First-principles data

According to r2SCAN meta-GGA, Ti2Cu2BaKS6 in Amm2 has a mass density of 4.06 g cm⁻³, a signed distance to the hull of all other phases (positive above) of 47 meV atom⁻¹, an atomisation energy per atom of 4.58 eV/atom and an electronic density of states at the Fermi level N(EF) of 0.37 per eV per atom.
According to r2SCAN meta-GGA, SnMoBa2As4 in P1 has a calculated energy gap of 0.00 eV.
At the r2SCAN meta-GGA level, CaHfGe2 in P21/m shows a mass density of 7.18 g cm⁻³, a signed distance to the hull of all other phases (positive above) of 45 meV atom⁻¹, an atomisation energy per atom of 4.74 eV/atom and an electronic density of states at the Fermi level N(EF) of 0.32 per eV per atom.
According to r2SCAN meta-GGA, Hf5Fe2Cu in R-3m has a mass density of 10.79 g cm⁻³, a signed distance to the hull of all other phases (positive above) of 618 meV atom⁻¹, an atomisation energy per atom of 5.16 eV/atom and an electronic density of states at the Fermi level N(EF) of 0.68 per eV per atom.
At the r²SCAN+rVV10 level, ReSn4Na15O18F2 in P2 shows an enthalpy of formation of -2.04 eV/atom.
According to r²SCAN+rVV10, Mo2Ba3O9 in R-3c has an enthalpy of formation of -2.85 eV/atom.
At the r²SCAN+DMFT at 600 K with a fixed double counting, paramagnetic level, MnScB4 in Pbam (double counting: fixed, bands: r2scan, kelvin: 600) shows an energy gap from paramagnetic DMFT of 0.0 eV, a long-lived local magnetic moment (DMFT) of 0.54 μ_B and a largest DMFT instantaneous local moment m_inst along the spin quantisation axis of 1.88 μ_B.
At the r2SCAN meta-GGA level, Ta6Ni7Sn7 in R3 shows a mass density of 10.61 g cm⁻³, a signed distance to the hull of all other phases (positive above) of 29 meV atom⁻¹, an atomisation energy per atom of 5.37 eV/atom and an electronic density of states at the Fermi level N(EF) of 0.38 per eV per atom.
At the r2SCAN meta-GGA level, NbLa2Ba2As5 in C2 shows a calculated energy gap of 0.39 eV.
According to r2SCAN meta-GGA, La3MoO6 in P63/mcm has a calculated minimum direct band gap of 0.83 eV.
At the r²SCAN+U+rVV10 level, Ni2CuBiO6 in C2/m shows a calculated energy gap of 0.14 eV.
At the r²SCAN+rVV10 level, WOSe in Pmm2 shows a largest atomic magnetic moment of 0.33 μ_B, a magnetization of 0.00 T and a Fermi-level spin polarization magnitude of 27 %.
According to r2SCAN meta-GGA, Mg2Nb3W5 in Cmcm has an enthalpy of formation of -0.02 eV/atom.
At the HSE06 hybrid DFT level, zinc metaborate in R-3 shows an atomic volume of 8.4 Å^3/atom.
At the r2SCAN meta-GGA level, Al2MgCu3O6 in C2/m shows a mass density of 4.90 g cm⁻³, a signed distance to the hull of all other phases (positive above) of 28 meV atom⁻¹, an atomisation energy per atom of 5.26 eV/atom and an electronic density of states at the Fermi level N(EF) of 0.11 per eV per atom.
At the HSE06 hybrid DFT level, La12Cu5AlSi3Se9S19 in P1 shows a calculated energy gap of 2.60 eV.
At the r2SCAN meta-GGA level, Ir4B in R-3m shows a magnetization M of 0.00 μB per atom.
According to r²SCAN+U, ZnCoO2 in P3m1 has a mass density of 5.46 g cm⁻³ and a signed distance to the hull of all other phases (positive above) of 5 meV atom⁻¹.
At the r2SCAN meta-GGA level, Zn2Fe4Ba3As4P2 in I-4m2 shows a calculated energy gap of 0.00 eV.
At the r2SCAN meta-GGA level, CoY4Si2 in P-6 shows a mass density of 4.81 g cm⁻³, a signed distance to the hull of all other phases (positive above) of 33 meV atom⁻¹, an atomisation energy per atom of 4.96 eV/atom and an electronic density of states at the Fermi level N(EF) of 0.66 per eV per atom.
At the r2SCAN meta-GGA level, Ga3Cu8Ti5 in Pm-3m shows a shear modulus G of 44.6 GPa and a modulus of elasticity in tension of 122 GPa.
At the diffusion Monte Carlo on cohesion (with LDA's fixed nodes) level, Zr3Y4O12 in P-1 shows a cohesive energy E_coh from diffusion quantum Monte Carlo of 7.51 eV/atom.
According to r2SCAN meta-GGA, a CaF2-type platinum dialuminide(2 1 1) slab has a work function Φ of 4.21 eV.
According to HSE06 hybrid DFT, C-type GaP3O9 in Cc has a calculated energy gap of 7.29 eV.
At the r2SCAN meta-GGA level, TcMo4WC6 in P-62m shows a magnetization M of 0.00 μB per atom.
According to r2SCAN meta-GGA, Gd4O5 in C2/m has an atomic volume of 16.6 Å^3/atom.
At the r²SCAN+DMFT at 600 K with a fixed double counting level, Co3Zn in Pm-3m (double counting: fixed, bands: r2scan, kelvin: 600) shows a share of the density of states projected onto magnetic ions at the poorer gap edge in dynamical mean-field theory (0 if there is no gap or a wide band sets it) of 0.00 %.
At the r2SCAN meta-GGA level, Fe3WP2 in Pmn2_1 shows a magnetization M of 0.00 μB per atom.
According to r2SCAN meta-GGA, SnCrSrAs2 in C2/m has an atomic volume of 25.4 Å^3/atom.
According to r²SCAN+U, LaNi2O5N in P-1 has an atomic volume of 12.5 Å^3/atom.
At the r2SCAN meta-GGA level, Sn3Pd13Ni4 in Pmm2 shows a shear modulus G of 56 GPa and a modulus of elasticity in tension of 153 GPa.
According to r2SCAN meta-GGA, Zr3Nb4N8 in Cm has a shear modulus G of 165 GPa and a modulus of elasticity in tension of 410 GPa.